Computed values

When BaMnP (No. 129) is calculated with PBEsol, the ΔE_f is -0.78 eV per atom.
When SrAuO₂ (No. 123) is calculated with r2SCAN, the ΔE_f is -1.62 eV per atom.
We ran r2SCAN on ordered Mo₂.₅W₀.₅Co (No. 115) and found that its ΔE_f is 0.11 eV per atom.
When Sn4Te2S3Se3 (P3m1) is calculated with LDA, the ΔE_f is -0.32 eV per atom.